DFT results

- Si(100)-(2×1), with one H on each dimer atom, band of the skeletal bend at CH bonded to two C (the higher in wavenumber of 2 such; one mode per cell) at the reacting site after the step Si-H* + CoCp2 → Si-C5H5* + CoH(C5H5), 1.2 nm² cell: DFT (PBEsol) (remark: not checked against measurements; the product may have lower forms; rough, from few k-points) infrared intensity (per cell, summed over both in-plane directions) 0.9 km/mol